Computed values

Q: What does PBEsol ΔSCF on r2SCAN+rVV10 geometries give for a surface Hf atom (bonded to 6 O, and to Se of the adsorbate; 3.3 Å below the adsorbate-free surface's top heavy atom) beside intact adsorbed H2Se on amorphous HfO₂ with a surface OH density of 6.7 nm⁻² (0.84 nm⁻² coverage) (remark: its lab check passed, but had no case like this; one small patch, and a learned potential made the glass; less sure for a transition metal in a compound)?
A: The core-level Hf 4f7/2 binding-energy shift (relative to the substrate's own line) is 0.20 eV.